DFT results

Compound	Functional	ρ [g/cm^3]	Average distance from each atom to its closest neighbor [Å]	Cell parameter a [Å]	Average nearest-neighbor distance around V (CN = 14) [Å]	measured
A15 trivanadium silicide	r2SCAN	5.870	2.408	4.678	2.718	density = 5.67 g/cm³ (X-ray), a = 4.726 Å (cubic, single crystal, 293 K, undeformed, 24.6 at% Si, Kossel X-ray diffraction)